CH3C(CH2)C(CH3)CH3_ads on ruthenium (0001)
functional: RPBE//rev-vdW-DF2
remark: the same calculation in rev-vdW-DF2 missed its lab check
formation energy relative to CH4(g) and H2(g): 5.91 eV

CH3CH2CH on Si-terminated NiSi2(111)
functional: optB88-vdW//rev-vdW-DF2
remark: the same calculation in rev-vdW-DF2 missed its lab check
formation energy relative to CH4(g) and H2(g): 2.19 eV

NH on Al-terminated θ-CuAl2(001)
functional: optB88-vdW//rev-vdW-DF2
remark: the same calculation in rev-vdW-DF2 missed its lab check
formation energy relative to NH3(g) and H2(g): -1.46 eV

Al(C2H5)2Cp adsorbed on Al/Sc-terminated Al3Sc(111)
functional: rev-vdW-DF2
remark: this method missed its lab check
formation energy (against Al(C2H5)2Cp(g)): -1.58 eV
E_form (ref. Al(s), CH4(g), H2(g)): 7.05 eV

F_O defect in amorphous InGaZnO4, at an O site originally bonded to In at 2.06 Å, Zn at 2.16 Å, In at 2.21 Å, In at 2.24 Å, Fermi level at the conduction band minimum, against ½F2 and ½O2
functional: DD-PBE0
remark: a learned potential made the glass; not checked against measurements; one site in one model
defect formation energy, q = +1: -0.53 eV

substitutional F on the O site in amorphous In-Ga-O (In:Ga = 3:1), at an O site originally bonded to Ga at 1.84 Å, Ga at 1.88 Å, In at 2.18 Å, Fermi level at the conduction band minimum, against ½F2 and ½O2
functional: HSE06
remark: a learned potential made the glass; not checked against measurements; one site in one model; in a larger cell the conduction band may take its electrons
defect formation energy, q = -1: 1.24 eV

CHC_ads on iridium (211)
functional: rev-vdW-DF2
remark: this method missed its lab check
formation energy relative to CH4(g) and H2(g): 1.49 eV

SiF2CH3 adsorbed on Ru/Si-terminated CsCl-type RuSi(110)
functional: rev-vdW-DF2
remark: this method missed its lab check
formation energy w.r.t. CH4(g) + SiH4(g) + HF(g) + H2(g): -3.34 eV

N on O's site in amorphous In-Ga-Zn oxide (In:Ga:Zn = 3:2:1), at an O site originally bonded to Ga at 2.00 Å, In at 2.15 Å, In at 2.17 Å, In at 2.23 Å, Fermi level at the conduction band minimum, against ½N2 and ½O2
functional: HSE06
remark: a learned potential made the glass; not checked against measurements, and a related check on crystals missed; one site in one model
defect formation energy, q = +1: 5.80 eV
defect formation energy, q = -1: 4.25 eV

Si2_ads on molybdenum (321)
functional: optB88-vdW//rev-vdW-DF2
remark: the same calculation in rev-vdW-DF2 missed its lab check; an adsorbate's atoms are at most weakly bonded to each other
formation energy relative to SiH4(g) and H2(g): -3.08 eV

F interstitial in amorphous In-Ga-Zn-O (In:Ga:Zn = 5:1:3), at a site where it rests at charge -1 as a fluoride ion, with F bonded to In at 2.23 Å, Zn at 2.24 Å, In at 2.26 Å, Fermi level at the conduction band minimum, against ½F2
functional: HSE06 (relaxed in HSE06)
remark: a learned potential made the glass; not checked against measurements; one site in one model
defect formation energy, q = -1: -2.86 eV

O vacancy in amorphous In–Ga–Zn–O with a cation ratio In:Ga:Zn of 2:1:2, mean over 3 sites with 2 In + 2 Zn around the O site, Fermi level at the conduction band minimum, against ½O2
functional: HSE06
remark: a learned potential made the glass; not checked against measurements; some of its traps are shallow in r2SCAN, and may ionise in a larger cell
defect formation energy, q = 0: 3.51 eV

SiOH adsorbed on Si-terminated Mo5Si3(110)
functional: rev-vdW-DF2
remark: this method missed its lab check
E_f [H2O(g)/SiH4(g)/H2(g) reference]: -1.38 eV

chain-C6 adsorbed on Al/Co-terminated CoAl(110), chain-C6: a chain of bare carbon atoms
functional: optB88-vdW//rev-vdW-DF2
remark: the same calculation in rev-vdW-DF2 missed its lab check
formation energy relative to CH4(g) and H2(g): 9.91 eV

an N vacancy near the interface of Si4O5N2 on Si(001), 3.7 Å into the amorphous Si4O5N2 from interface 2, at a site bonded to 3 Si, Fermi level at the VBM of Si, against N2 molecules
functional: HISS
remark: one site in one model; not checked against measurements
formation energy (q = 0): 5.55 eV
formation energy (q = -1): 6.64 eV

vacant O site near the interface of SiO2 on the (001) surface of Si0.75Ge0.25 strained to Si, 1.8 Å into the amorphous SiO2 from interface 1, at a site bonded to 2 Si, Fermi level at the VBM of Si0.75Ge0.25, against O2 molecules
functional: HSE06
remark: one site in one model; not checked against measurements
formation energy (q = 0): 5.16 eV